wurtzite AlN with In on 33.3% of the cation sites, (0001) film at 0% biaxial strain, one quasi-random Al32In16N48 cell by DFT-LDA (remark: the same calculation in r2SCAN+rVV10 missed its lab check) => electromechanical coupling factor kt² 5.5 %